Computed values

TiSi2(s) deposition via Ti(N(CH3)2)4(g) + 6 SiH2I2(g) → TiSi2(s) + 4 SiHI3(g) + 4 CH3NCH2(g) + 6 H2(g) by rev-vdW-DF2 (remark: this method missed its lab check, putting depositions too far uphill) → electronic reaction energy ΔE_r 4.49 eV, reaction free energy at 200 °C with each gas at 1 bar -0.37 eV, reaction free energy at 300 °C with each gas at 1 bar -1.21 eV, reaction free energy at 400 °C with each gas at 1 bar -2.07 eV
reaction WOCl4(g) + CH3OH(g) → W(s) + CO(g) + 1/2 O2(g) + 4 HCl(g) by RPBE//rev-vdW-DF2 (remark: this method missed its lab check, putting depositions too far uphill) → electronic reaction energy ΔE_r 5.01 eV, reaction free energy at 200 °C with each gas at 1 bar 2.30 eV, reaction free energy at 300 °C with each gas at 1 bar 1.83 eV, reaction free energy at 400 °C with each gas at 1 bar 1.36 eV